DFT (r2SCAN) gives YB$_3$C$_3$ in Cmme a crystallographic density D$_x$ of 3.53 g/cm3, an E$_{coh}$ of 6.82 eV/atom and an electronic density of states at the Fermi level N(E$_F$) of 0.016 per eV per atom.